First-principles data

ScRb2OF3 [Immm] was studied in r²SCAN, where its computed electronic band gap equals 4.46 eV.